Calculated properties

At the rSCAN level, ordered W<sub>0.5</sub>Mo<sub>0.5</sub>Te<sub>2</sub> (space group Pmma) (remark: doubtful) shows a hole mass (harmonic mean over directions) of 0.599 m_e.
According to PBE, Rb2SnBrCl5 (space group I4mm) (remark: doubtful) has a hole mass (harmonic mean over directions) of 1.533 m_e.
At the PBE level, ScIn<sub>2</sub>N<sub>3</sub> (space group Cc) (remark: doubtful) shows a hole mass (harmonic mean over directions) of 1.198 m_e.
According to PBE+D3(BJ), a two-dimensional (2D) nanosheet of InS (space group P6<sub>3</sub>/mmc) (1-layer-thick film) has a hole mass (harmonic mean over directions) of 5.087 m_e.
At the PBEsol level, a two-dimensional (2D) nanosheet of SnPt<sub>2</sub>S<sub>2</sub>Se<sub>4</sub> (space group C2) (thickness of 2 layers) shows a hole mass (harmonic mean over directions) of 1.118 m_e.
At the PBE+D3(BJ) level, Cd6Te3SSe2 (space group Cm) shows a hole mass (harmonic mean over directions) of 0.165 m_e and an energy of mixing from Cd3S2Se and Cd3Te2Se in the Cm structure of 5.263 meV/atom.
According to rSCAN, SrCaPCl (space group P4/mmm) has a hole mass (harmonic mean over directions) of 0.231 m_e.
At the PBE+D3(BJ) level, AuCuO4F2 (space group C2) shows a hole mass (harmonic mean over directions) of 2.236 m_e, a shear modulus (Hill average) of 13.67 GPa, a Young's modulus (Hill average) of 35.93 GPa and a Poisson's ratio (Hill average) of 0.314.
According to LDA, ordered W<sub>0.25</sub>Mo<sub>0.75</sub>Te<sub>2</sub> (space group Pmm2) (remark: doubtful) has a hole mass (harmonic mean over directions) of 0.673 m_e.
According to LDA, a two-dimensional (2D) nanosheet of WMoS<sub>3</sub>Se (space group Cm) (thickness of 2 layers) has a hole mass (harmonic mean over directions) of 1.103 m_e.
At the SCAN level, InGaScAlO<sub>6</sub> (space group Cm) shows a hole mass (harmonic mean over directions) of 1.921 m_e.
At the LDA level, AlInO<sub>3</sub> (space group R3c) shows a hole mass (harmonic mean over directions) of 2.693 m_e, a shear modulus (Hill average) of 108.2 GPa, a Young's modulus (Hill average) of 273.8 GPa, a highest zone-centre vibration of the computed cell of 694.5 cm⁻¹, an energy of mixing from In2O3 and Al2O3 in the R-3c structure of 40.47 meV/atom and a Poisson's ratio (Hill average) of 0.265.
According to PBE+D3(BJ), a two-dimensional (2D) nanosheet of Sb<sub>2</sub>SeTe<sub>2</sub> (space group R3m) (1-layer-thick film) has a hole mass (harmonic mean over directions) of 0.299 m_e.
At the PBE level, Na<sub>3</sub>SbSe<sub>3</sub>S (space group R3m) shows a hole mass (harmonic mean over directions) of 0.783 m_e, a shear modulus (Hill average) of 6.16 GPa, a Young's modulus (Hill average) of 16.57 GPa, a highest zone-centre vibration of the computed cell of 355.6 cm⁻¹, an energy of mixing from Na3SbS4 and Na3SbSe4 in the I-43m structure of -2.309 meV/atom and a Poisson's ratio (Hill average) of 0.346.
According to PBE, a two-dimensional (2D) nanosheet of 2H-WTe<sub>2</sub> (space group P6<sub>3</sub>/mmc) (thickness of 3 layers) has a hole mass (harmonic mean over directions) of 0.413 m_e.
According to mBJ, ordered Sn<sub>0.75</sub>Si<sub>0.25</sub>O<sub>2</sub> (space group C2) has a hole mass (harmonic mean over directions) of 2.671 m_e.
At the PBEsol level, Zn4SnSiGe2N8 (space group P1) shows a hole mass (harmonic mean over directions) of 0.540 m_e and an energy of mixing from Zn2SnGeN4 and Zn2SiGeN4 in the Pc structure of -0.959 meV/atom.
According to PBE+D4, Al<sub>4</sub>BSbAs<sub>4</sub> (space group Imm2) has a hole mass (harmonic mean over directions) of 0.222 m_e.
According to LAK, a two-dimensional (2D) nanosheet of PtZnO<sub>2</sub> (space group P4/nmm) (thickness of 2 layers) has a hole mass (harmonic mean over directions) of 1.399 m_e.
At the LDA level, Sc<sub>2</sub>Ge<sub>2</sub>S<sub>5</sub> (space group P-3m1) shows a hole mass (harmonic mean over directions) of 0.663 m_e.
According to PBE, GaSc2AlB2N6 (space group Cm) (remark: doubtful) has a hole mass (harmonic mean over directions) of 1.250 m_e.
According to PBE+D3(BJ), In<sub>2</sub>PBr (space group Pmn2<sub>1</sub>) (remark: doubtful: the k-points may have missed a band edge, or a crossing of bands) has a hole mass (harmonic mean over directions) of 0.569 m_e.
According to PBE, a two-dimensional (2D) nanosheet of ordered AlSe<sub>0.5</sub>S<sub>0.5</sub> (remark: doubtful) has a hole mass (harmonic mean over directions) of 3.321 m_e.
At the LAK level, Mg4SSeTe2 (space group Pmm2, no. 25) (remark: doubtful) shows a hole mass (harmonic mean over directions) of 0.733 m_e.